First-principles data

We ran DFT-r2SCAN on Ga₇As₆Bi in I-4m2, No. 119 and found that its volumetric mass density is 5.683 g/cm³, its average nearest-neighbor distance is 2.483 angstrom, its unit-cell parameter a is 4.077 angstrom, its unit cell dimension c is 40.31 angstrom and its Bi-site bond length averaged over the 4 nearest neighbours is 2.658 angstrom.

When TiSi₂C₃ in P6₃mc, No. 186 (+2% axial strain in the [0001] direction) is calculated with DFT-r2SCAN, the unit-cell parameter a is 3.135 angstrom, the unit cell dimension c is 16.07 angstrom, the volumetric mass density is 3.401 g/cm³, the average nearest-neighbor distance is 1.923 angstrom, the shortest C–neighbor distance in the first coordination shell is 1.907 angstrom and the longest C–X distance (X = first-shell neighbor) is 2.124 angstrom.